crystal, symmetry, system, method, remark, result
dimolybdenum carbide, "Pbcn, orthorhombic", Nb substituting for Mo, r²SCAN, -, Bader charge of Nb 1.29 e; magnetic moment of Nb 0 μB; relaxation volume 2.1 Å³; shortest Nb-C distance 2.14 Å
Nb_i in a-SiCN:H ([H] = 39 at.%), -, "q = 0, cell-to-cell mean", r²SCAN, the glass is a bond-switching model; a saddle is unconfirmed; charge or spin leaves the guest in some cells, Bader charge of Nb (at the transition state of migration) 1.58 e; net spin moment (at the transition state of migration) 1 μB; distance from Nb to its nearest atom (at the transition state of migration) 1.78 Å; strain energy of the glass (at the transition state of migration) 9.10 eV